Computed values

## GaN, nearest-neighbor Al$_{Ga}$–Mg$_{Ga}$ pair, charge 0, spin 1/2, about C1 symmetry, nucleus: Ga with 4 N at 1.91 to 1.96 Å, 1.91 Å from the atom with the most spin, the lower in isotropic coupling's size of 2 such
PBEsol on HSE06 geometries results
remark: may not be the lowest state of this charge; not fully relaxed; the cell is far too small for this state; not a gapped ground state in this method
⁶⁹Ga quadrupole coupling constant: -11.7 MHz
local spin population from Voronoi analysis: 0.000 electrons

## β-Ga$_{2}$O$_{3}$ (C2/m), nearest-neighbor Ca$_{Ga}$–Fe$_{Ga}$ pair, charge -1, spin 5/2, on the Ga site with 6 O at a mean 2.00 Å and the Ga site with 6 O at a mean 2.00 Å, about C1 symmetry, nucleus: Ga with 4 O at 1.80 to 1.86 Å, 3.33 Å from the atom with the most spin
r2SCAN on HSE06 geometries results
⁶⁹Ga quadrupole coupling constant: -14.4 MHz
local spin population from Voronoi analysis: 0.013 electrons